Computed values

InAlO3 in Cc / MACE-MPA-0 (machine-learned potential) (remark: without LO-TO splitting) / highest zone-center phonon frequency 757 cm⁻¹
Ag2 Cd1 Li1 in Fm-3m, (110)-oriented surface, 6.9 Å slab / PBEsol / surface energy 0.90 J/m²